Computed values

Crystal	Symmetry	Case	Functional	Result	expt.
SnTiCa2O6	I4/m, No. 87	-	DFT-PBEsol	formation energy -2.78 eV per atom	-
ordered Si0.75Sn0.25	P3m1, No. 156	at 1.5 GPa	DFT-PBEsol	density of states within about 0.4 eV of the Fermi level 0.111 states/eV per atom	-
TaZrSiGe	Pmmm, No. 47	at 12 GPa	DFT-PBE	lattice constant a 3.715 Å; lattice constant b 4.691 Å; lattice constant c 7.481 Å; density 9.500 g/cm³; mean distance to the nearest neighbour 2.628 Å	-
Hf3S4Se2	-	2D sheet, -0.5% uniaxial strain in its plane, at right angles to a shortest lattice vector	PBE0@PBE	calculated band gap 2.43 eV	-
MgCd3Zn4O8	P3m1	+1% biaxial strain in the (0001) plane	DFT-PBEsol	lattice constant a 6.786 Å; lattice constant c 5.426 Å; density 5.763 g/cm³; mean distance to the nearest neighbour 2.008 Å; shortest distance from Zn to its first shell of neighbours 1.957 Å; longest distance from Zn to its first shell of neighbours 2.047 Å	-
Mg2PBr	P-6m2	-	DFT-PBEsol	calculated band gap 0.78 eV	-
Ta3HfC2O2	P3m1, No. 156	-	MACE-MPA-0 (machine-learned potential)	formation energy -1.03 eV per atom	-
Al6CuIr	P-6m2, No. 187	at 3 GPa	RPBE	density of states within about 0.2 eV of the Fermi level 0.328 states/eV per atom	-
lanthanum metal (La)	Im-3m, No. 229	at 4 GPa	DFT-PBE	density of states within about 0.2 eV of the Fermi level 2.552 states/eV per atom; mean Fermi velocity 3.451 10⁵ m/s	-
NbWS2Te2	P3m1	+2.4% uniaxial strain along [1-100]	PBE+D3(BJ)	calculated band gap 0.00 eV	-
octalithium plumbate (Li8PbO6)	R-3, No. 148	+1.6% uniaxial strain along [0001], other dimensions held	PBE0@PBE	calculated band gap 4.60 eV	-
Pd2Mg2LiNaH6	P-3m1, No. 164	-	DFT-PBE	density 3.483 g/cm³; mean distance to the nearest neighbour 1.862 Å; lattice constant a 5.013 Å; mean distance from the Mg site to its 23 nearest neighbours 3.097 Å	-
Pb2CO3Br2	P4/mbm	at 7.5 GPa	DFT-r2SCAN	change in volume -11.61 %	-
MnBaS3	P6_3/mmc, No. 194	-	DFT-PBE	volume 22.4 Å³ per atom	-
OsRuAl4	C2/m	-	DFT-PBEsol	volume 13.7 Å³ per atom	-
CSi3	R3m, No. 160	+2.4% biaxial strain in the (0001) plane	DFT-PBE	density of states within about 0.2 eV of the Fermi level 0.159 states/eV per atom; mean Fermi velocity 5.240 10⁵ m/s; mean in-plane stress, positive in tension 3.807 GPa	-
ordered Sc0.5Ga0.5N	P3m1, No. 156	-	LDA (VWN)	hole mass (harmonic mean over directions) 2.508 m_e	-
Ti2TaVSi4	Pmmm	-1.5% uniaxial strain along [010]	LDA+SOC	density of states within about 0.2 eV of the Fermi level 0.574 states/eV per atom	-
SnPbSbF	Amm2, No. 38	-	rev-vdW-DF2	volume 26.7 Å³ per atom	-
SnTiPb2O6	Pmm2, No. 25	-0.75% biaxial strain in the (001) plane	SevenNet-l3i5 (machine-learned potential)	energy relative to the unstrained cell 0.599 meV/atom; mean in-plane stress, positive in tension -0.685 GPa	-
FeNi	P4/nmm, No. 129	-2% biaxial strain in the (110) plane	vdW-DF	density of states within about 0.2 eV of the Fermi level 0.869 states/eV per atom; mean Fermi velocity 3.069 10⁵ m/s; spin polarisation near the Fermi level -51.62 %; largest spin moment on one atom 2.588 μB	unstrained Fe0.5Ni0.5 (alloy, Fm-3m): ordered moment = 2.54 μB (single crystal, for Fe, 300 K, disordered, neutron scattering)
L10 PdPt	P4/mmm	-	BLYP	volume 16.4 Å³ per atom	-
PbSiO4	Cmmm	on the lattice of HfSiO4	DFT-PBEsol	mean distance to the nearest neighbour 1.815 Å; mean distance from the Pb site to its 6 nearest neighbours 2.092 Å	-
Ag3Cs5	P3m1, No. 156	-	DFT-PBE	density of states within about 0.2 eV of the Fermi level 0.692 states/eV per atom	-